r2SCAN run on Mo2NiP3 [No. 12] finished: mean Bader charge (Mo) = 0.90 e, mean Bader charge (Ni) = 0.20 e, mean Bader charge (P) = -0.67 e